## lanthanum trialuminide (LaAl3) (#166)
PBEsol results
mean atomic volume: 20.7 Å³/atom

## ordered Cd0.5Hg0.5S0.25Se0.5Te0.25 (#5)
PET-OMat-S (machine-learned potential) results
polycrystalline transverse sound velocity: 1.477 km s⁻¹
Debye temperature ΘD from the average sound velocity: 157.7 K

## CSc3Zn (#176)
HSE06 results
remark: doubtful: it includes the strain energy of another functional's geometry
formation enthalpy: -0.44 eV atom⁻¹

## Ge4MnSSe4 (#160)
LDA results
remark: not the ground state
theoretical band gap: 0.00 eV

## Cr2W (Fmmm)
WC results
theoretical band gap: 0.00 eV

## Al2Ru3W (#123), +2% biaxial strain in the (100) plane, other dimensions held
HSE06 results
frequency of the lowest Γ-point optical mode (negative values denote imaginary frequencies): 101.1 cm-1

## ordered Hg0.4Zn0.6S0.4Te0.6 (#160), +1% biaxial strain in the (10-10) plane, other dimensions held
Stillinger-Weber (force field) results
frequency of the lowest Γ-point optical mode (negative values denote imaginary frequencies): 29.58 cm-1

## Sr3MgCo2O6 (C2)
rev-vdW-DF2 results
remark: not the ground state
total magnetic moment per atom: 0.50 μB per atom

## AgCuGeTe4Zn (#82), +0.75% biaxial strain in the (001) plane
r2SCAN results
mean atomic volume: 29.0 Å³/atom

## GaN3Sc2 (#164)
PBEsol results
remark: without LO-TO splitting
maximum zone-center phonon frequency (no LO-TO splitting): 647 cm-1

## CuY3 (#123)
LDA results
average DOS within approximately ±0.2 eV of the Fermi level: 1.288 states/eV per atom
mean carrier speed at the Fermi energy: 2.782 10⁵ m/s

## Ni2SnV (#225), on the lattice of NbNi2Sn
PBEsol results
frequency of the lowest Γ-point optical mode (negative values denote imaginary frequencies): 79.13 cm-1